DFT results

r2SCAN+U gives Al<sub>3</sub>Cu<sub>2</sub>Gd<sub>3</sub>O<sub>12</sub> (space group No. 230) (remark: the magnetic order is undecided) a largest atomic moment of 6.88 μB, a magnetisation of 0.00 T and a lead of parallel spins over the best other order of -13 meV per magnetic atom.

DFT-r2SCAN gives Ni<sub>3</sub>Sr<sub>3</sub>GeP<sub>2</sub> (space group No. 36) a bulk modulus of 74 GPa.

DFT-HSE06 gives Y<sub>3</sub>LiCs<sub>2</sub>Se<sub>6</sub> (space group No. 150) a theoretical band gap of 2.8 eV.

DFT-r2SCAN gives the (0001) surface of Cr2Pa2O11 (space group R-3m) (no spin) a surface energy of 0.0 J/m2.

DFT-r2SCAN gives Ga4BN5 (space group P-4m2) a density of 5.10 g/cm³, an energy above competing phases of 178 meV/atom and a cohesive energy of 4.77 eV/atom.

DFT-r2SCAN gives Ta<sub>2</sub>MgN<sub>3</sub> (space group No. 193) a density of 11.60 g/cm³, an energy above competing phases of -64 meV/atom, a cohesive energy of 6.74 eV/atom and a states at Fermi level of 0.00 per eV per atom.

DFT-HSE06 gives Nb<sub>2</sub>CaSe<sub>4</sub> (space group No. 60) a theoretical least direct gap of 1.25 eV and a theoretical band gap with spin-orbit coupling of 1.10 eV.

DFT-r2SCAN predicts that Zr13Hg6N8 (space group P-3m1) has a mean linear thermal expansion at 300 K in the full quasi-harmonic approximation by r2SCAN of 9.2 10⁻⁶/K and a share of the positive part of the expansion at 300 K that modes with a negative Grüneisen parameter cancel, by r2SCAN of 0.00 %.

r2SCAN+rVV10 predicts that Mg2SeS (space group P4/mmm) has an energy of formation of -1.6 eV/atom.

HSE06 with spin-orbit coupling where it matters, over all directions predicts that AgAcO<sub>2</sub> (space group No. 166) has a mean electron mass of 0.63 m_e.

r2SCAN+rVV10 gives the Zn<sub>3</sub>AsTe<sub>2</sub>(100) surface (space group No. 1) a surface energy of 0.5 J/m2.

DFT-r2SCAN gives LuCu3O6 (space group C2/m) a bulk modulus of 130 GPa.